Calculated properties

crystal  space group  case  functional  result
PbO (plumbous oxide)  Pmn21  300 K  r2SCAN+rVV10  median speed (heat carriers along the worst direction) 1.0 km/s; median lifetime (heat carriers along the worst direction) 51 ps
CsMnS3  P-1  300 K  r2SCAN+rVV10  median speed (heat carriers along the worst direction) 0.83 km/s; median lifetime (heat carriers along the worst direction) 4.5 ps
1T-platinum disulphide  -  300 K  r2SCAN+rVV10  median speed (heat carriers along the worst direction) 0.77 km/s; median lifetime (heat carriers along the worst direction) 58 ps
Ba2FeO3F  P4/nmm  600 K  r2SCAN+U  median speed (heat carriers along the best direction) 2.1 km/s; median lifetime (heat carriers along the best direction) 3.4 ps